Calculations on a (001) slab of lutetium monosilicide [Pnma] with PBE yield a work function of 3.5 eV.
With PBEsol, we obtain for ZrO2: monoclinic ZrO2 with 2 N and 3 H added, in charge state +1, structure 8343ca an energy from the start of -1.10 eV.